DFT results

compound; space group; case; method; magnetic moment [μB per atom]
Na2ZnCr2O6; Fdd2; -; r2SCAN; 0.36
Sr3CoNiO6; R-3c; -; PBE+U; 0.27
AlVAs2I2; Amm2; +3% uniaxial strain along [100]; LDA; 0.00
Co2HfPt2; I4/mmm; -; PBE; 0.64